Crystal; Symmetry; Method; Result
CaNi2Si2; I4/mmm; r2SCAN meta-GGA; transport spin polarisation Pt (negative for minority spin) 0.0 %
LaAuBi2; P4/nmm; r2SCAN+rVV10; "transport spin polarisation Pt (negative for minority spin) 0.0 %; rms group velocity of electrons at the Fermi energy 7.46 10⁵ m/s; lowest intraband plasma frequency over all polarization directions 2.69 eV; ρλ figure of merit 22.7 10⁻¹⁶ Ω m²; resistivity × electron MFP, best axis 18.9 10⁻¹⁶ Ω m²; worst-axis ρλ product 38.2 10⁻¹⁶ Ω m²"
CaScO2; R-3m; r2SCAN meta-GGA; "transport spin polarisation Pt (negative for minority spin) 0.0 %; lowest intraband plasma frequency over all polarization directions 4.54 eV; intraband plasma frequency maximised over crystal directions 5.23 eV; ρλ figure of merit 12.2 10⁻¹⁶ Ω m²; resistivity × electron MFP, best axis 11.5 10⁻¹⁶ Ω m²; worst-axis ρλ product 14.1 10⁻¹⁶ Ω m²"
fluorite-type BiO2; -; r2SCAN meta-GGA; "transport spin polarisation Pt (negative for minority spin) 0.0 %; lowest intraband plasma frequency over all polarization directions 3.49 eV; intraband plasma frequency maximised over crystal directions 3.49 eV; ρλ figure of merit 12.8 10⁻¹⁶ Ω m²; resistivity × electron MFP, best axis 12.8 10⁻¹⁶ Ω m²; worst-axis ρλ product 12.8 10⁻¹⁶ Ω m²"
Zr8Ti2Sb7; P312; r2SCAN meta-GGA; "transport spin polarisation Pt (negative for minority spin) 0.0 %; lowest intraband plasma frequency over all polarization directions 1.93 eV; intraband plasma frequency maximised over crystal directions 2.20 eV; ρλ figure of merit 30.4 10⁻¹⁶ Ω m²; resistivity × electron MFP, best axis 28.1 10⁻¹⁶ Ω m²; worst-axis ρλ product 31.7 10⁻¹⁶ Ω m²"
YRhGe2; Immm; r2SCAN meta-GGA; "transport spin polarisation Pt (negative for minority spin) 0.0 %; lowest intraband plasma frequency over all polarization directions 1.88 eV; intraband plasma frequency maximised over crystal directions 4.79 eV; ρλ figure of merit 27.2 10⁻¹⁶ Ω m²; resistivity × electron MFP, best axis 12.7 10⁻¹⁶ Ω m²; worst-axis ρλ product 70.5 10⁻¹⁶ Ω m²"
Li5Pb2; R-3m; r2SCAN meta-GGA; "transport spin polarisation Pt (negative for minority spin) 0.0 %; lowest intraband plasma frequency over all polarization directions 4.27 eV; intraband plasma frequency maximised over crystal directions 4.33 eV; ρλ figure of merit 24.5 10⁻¹⁶ Ω m²; resistivity × electron MFP, best axis 23.8 10⁻¹⁶ Ω m²; worst-axis ρλ product 24.9 10⁻¹⁶ Ω m²"
La2V2C3; C2/m; r2SCAN meta-GGA; "transport spin polarisation Pt (negative for minority spin) 0.0 %; lowest intraband plasma frequency over all polarization directions 1.64 eV; intraband plasma frequency maximised over crystal directions 2.58 eV; ρλ figure of merit 25.9 10⁻¹⁶ Ω m²; resistivity × electron MFP, best axis 18.7 10⁻¹⁶ Ω m²; worst-axis ρλ product 43.6 10⁻¹⁶ Ω m²"
BaCu6P2; I4/mmm; r2SCAN+rVV10; "transport spin polarisation Pt (negative for minority spin) 0.0 %; rms group velocity of electrons at the Fermi energy 5.28 10⁵ m/s; lowest intraband plasma frequency over all polarization directions 4.28 eV; ρλ figure of merit 13.5 10⁻¹⁶ Ω m²; resistivity × electron MFP, best axis 12.9 10⁻¹⁶ Ω m²; worst-axis ρλ product 14.8 10⁻¹⁶ Ω m²"
LaAgSb2; P4/nmm; r2SCAN+rVV10; "transport spin polarisation Pt (negative for minority spin) 0.0 %; rms group velocity of electrons at the Fermi energy 9.67 10⁵ m/s; lowest intraband plasma frequency over all polarization directions 1.03 eV; ρλ figure of merit 27.6 10⁻¹⁶ Ω m²; resistivity × electron MFP, best axis 18.9 10⁻¹⁶ Ω m²; worst-axis ρλ product 374.3 10⁻¹⁶ Ω m²"
alpha″-Fe8N; -; DFT (PBE); "transport spin polarisation Pt (negative for minority spin) 14 %; difference in squared plasma frequency (majority spin minus minority spin) 1.9 eV²"
Y8C6I9; C2/m; r2SCAN+rVV10; "transport spin polarisation Pt (negative for minority spin) 0.0 %; rms group velocity of electrons at the Fermi energy 2.78 10⁵ m/s; lowest intraband plasma frequency over all polarization directions 0.25 eV; ρλ figure of merit 143.0 10⁻¹⁶ Ω m²; resistivity × electron MFP, best axis 52.4 10⁻¹⁶ Ω m²; largest principal value of ωp 1.75 eV"